First-principles data

[DFT-LDA] Si2H8N2 (P21/c), at 2 GPa (remark: doubtful): mh* (harmonic average over directions) = 1.383 m_e
[rVV10] C14N2H6TeSe (P1) (remark: doubtful: the cell isn't fully relaxed): mh* (harmonic average over directions) = 0.628 m_e
[r2SCAN meta-GGA] In1 O4 Ta1 (Cmc2_1, No. 36) (remark: doubtful): mh* (harmonic average over directions) = 1.458 m_e
[rVV10] Cd1 Cl2 Mg1 (C2/m, No. 12): mh* (harmonic average over directions) = 0.358 m_e, VRH shear modulus G = 7.38 GPa, Young's modulus (Voigt–Reuss–Hill average) = 19.31 GPa, energy relative to the R-3m phase = -14.65 meV per atom, Poisson's ratio νH in the Hill approximation = 0.309
[r2SCAN meta-GGA] Cd1 O4 Sn1 Zn2 (Pmm2, No. 25) (remark: doubtful): mh* (harmonic average over directions) = 4.798 m_e
[TASK] Br6 Sn1 Zr1 (C2/m, No. 12) (remark: doubtful): mh* (harmonic average over directions) = 0.459 m_e
[N12] Ba2Bi2O5 (P21/c), at 3 GPa: mh* (harmonic average over directions) = 1.547 m_e
[HSE06 hybrid DFT] Nb2 O8 Pb3 (R-3m, No. 166), on the lattice of Ba3Nb2O8 (remark: doubtful): mh* (harmonic average over directions) = 2.473 m_e
[GFN1-xTB (tight binding)] Hf1 N8 Si5 (F-43m, No. 216) (remark: doubtful): mh* (harmonic average over directions) = 5.980 m_e
[MS-PBEl] Hg1 Mg1 P4 Sn2 (I-4, No. 82): mh* (harmonic average over directions) = 0.210 m_e
[BLYP] Ni1 Pt1 Si2 Ti2 (R3m, No. 160): mh* (harmonic average over directions) = 1.244 m_e
[r²SCAN+D3(BJ)] Au1 Cl3 (P2_1/c, No. 14), at 4 GPa (remark: doubtful): mh* (harmonic average over directions) = 1.543 m_e
[r²SCAN+rVV10] Al1 Ga2 N4 Sc1 (Pm, No. 6) (remark: doubtful): mh* (harmonic average over directions) = 0.649 m_e
[r²SCAN+rVV10] C26H34N4 (P-1, No. 2), at 1 GPa: mh* (harmonic average over directions) = 1.656 m_e
[TASK] Mg8SeTe7 (Fmm2), +0.75% biaxial strain in the (100) plane: mh* (harmonic average over directions) = 0.778 m_e
[DFT (PBEsol)] Ca2CdTe3 (Immm): mh* (harmonic average over directions) = 0.313 m_e, VRH shear modulus G = 22.11 GPa, Young's modulus (Voigt–Reuss–Hill average) = 56.89 GPa, Poisson's ratio νH in the Hill approximation = 0.286, speed of sound (longitudinal, polycrystalline) = 3.734 km s⁻¹
[AK13] CrGaB2O6 (R-3), +2.25% uniaxial strain along [0001], other dimensions held (remark: doubtful): mh* (harmonic average over directions) = 3.452 m_e
[r2SCAN meta-GGA] Ba2 Se3 Sr2 Te1 (Pmmm, No. 47): mh* (harmonic average over directions) = 0.477 m_e
[DFT (PBEsol)] fergusonite LaNbO4 (C2/c, No. 15), +0.75% shear strain between [100] and [010] (remark: doubtful): mh* (harmonic average over directions) = 1.911 m_e
[v2-sregTM] beta-PbO, at 1 GPa (remark: doubtful): mh* (harmonic average over directions) = 2.052 m_e
[rMS-RPBEl] As2 Ba3 Bi1 (P-62m, No. 189): mh* (harmonic average over directions) = 0.695 m_e
[HSE06 hybrid DFT] Cs2NaScCl6 double perovskite (Fm-3m, No. 225), +2% biaxial strain in the (001) plane (remark: doubtful): mh* (harmonic average over directions) = 1.869 m_e
[TM] Al1 Ga1 Te2 (Cm, No. 8), +3% biaxial strain in the (001) plane: mh* (harmonic average over directions) = 0.300 m_e
[OFR2] AgNaIn2S4 (I-42m) (remark: doubtful): mh* (harmonic average over directions) = 0.583 m_e
[TASK] Al1 Ga1 N4 Y2 (C2/m, No. 12), +0.5% uniaxial strain along [010]: mh* (harmonic average over directions) = 0.601 m_e
[r²SCAN-L] Cu1 O7 Sc1 V2 (C2, No. 5): mh* (harmonic average over directions) = 3.602 m_e
[SG4] S1 Se3 Zn4 (Amm2, No. 38): mh* (harmonic average over directions) = 0.249 m_e
[r²SCAN+SOC] Rb2MgBr2Cl2 (I4/mmm) (remark: doubtful): mh* (harmonic average over directions) = 1.485 m_e
[r²SCAN+rVV10] cinnabar-type HgSe (P3221), +1.2% shear strain between [11-20] and [1-100]: mh* (harmonic average over directions) = 1.120 m_e, median of the optical transition energies = 3.695 eV, strain energy = 0.179 meV per atom, shear stress τ = 0.182 GPa; vs experiment: unstrained HgSe (zinc blende, F-43m): hole mass = 0.78 m_e (single value)
[rev-vdW-DF2] CdIn2S4 (R-3m), on the lattice of CdBi2S4 (remark: doubtful): mh* (harmonic average over directions) = 1.063 m_e; vs experiment: unstrained CdIn2S4 (Fd-3m): hole mass = 0.3 m_e
[r2SCAN meta-GGA] BaSr3Zr4O12 (P-42m) (remark: doubtful): mh* (harmonic average over directions) = 2.967 m_e
[HISS+SOC] C2 Cs1 Ni1 Rb1 (P-6m2, No. 187) (remark: doubtful): mh* (harmonic average over directions) = 0.623 m_e